Calculated properties

1. As1 Cu1 Mn1 in #25, ε_biax = +1% in the (001) plane, all other strains zero: SevenNet-l3i5 (machine-learned potential) energy relative to the unstrained cell 1.195 meV/atom, mean in-plane stress, positive in tension 1.279 GPa
2. cubic LAO in #221, under biaxial strain of -1% in the (001) plane: PET-OMat-S (machine-learned potential) energy relative to the unstrained cell 2.586 meV/atom, mean in-plane stress, positive in tension -3.776 GPa
3. Cd1 Cr1 F4 in #140, +4.5% [110]/[001] shear strain: PET-OMat-S (machine-learned potential) energy relative to the unstrained cell 2.500 meV/atom, shear stress 1.307 GPa
4. Bi2TeI in R-3m, -2.4% biaxial strain in the (0001) plane: PBE+D3(BJ) energy relative to the unstrained cell 6.402 meV/atom, mean in-plane stress, positive in tension -1.212 GPa
5. CsCl-type AuZn, under biaxial strain of +2% in the (001) plane: DFT-r2SCAN (remark: doubtful) energy relative to the unstrained cell -1.276 meV/atom
6. high quartz (silica), +0.75% uniaxial strain parallel to [1-100]: BKS (force field) energy relative to the unstrained cell 0.326 meV/atom, uniaxial stress, positive in tension 1.019 GPa
7. Pd5Hg in P3m1, -0.5% biaxial strain in the (11-20) plane: SevenNet-0 (machine-learned potential) energy relative to the unstrained cell 0.318 meV/atom, mean in-plane stress, positive in tension -0.608 GPa
8. CaBe2Ge2-type SrPt2As2, ε_biax = +3% in the (001) plane, all other strains zero: DFT-PBEsol (remark: doubtful) energy relative to the unstrained cell 23.85 meV/atom